First-principles data

Formula  Space group  System  Method  DOS within ~0.4 eV of E_F [states/eV per atom]
PdSe2  Pa-3  neutral vacancy on the Se sublattice (VSe), 24 atoms/cell  PBE  0.605
LiCdSn  P6_3/mmc  Zn substitutional on Sn (ZnSn), x_Zn = 25%  PBEsol  0.218
Si4CGe3  R3m  P substitutional on Si (PSi) (next to 1 C), sublattice concentration 1/16  r2SCAN  0.110
CoNiSi4  R-3m  neutral Si-on-Co antisite defect (SiCo), 24 atoms/cell  LDA  0.263